Ir2Cu3Al3 (P3m1), (11-20) slab, thickness t = 10.4 Å by HISS => calculated bandgap 0.0 eV
ordered Ba0.8Ca0.2Te (R-3m) by PET-OMat-S (machine-learned potential) => bulk modulus 29 GPa
Zr4N3 (I4/mmm), (100) surface, 9.1 Å film by HSEsol => calculated bandgap 0.0 eV
NbVNi6 (P-6m2) by DFT (PBEsol) => V/N 11 Å³ per atom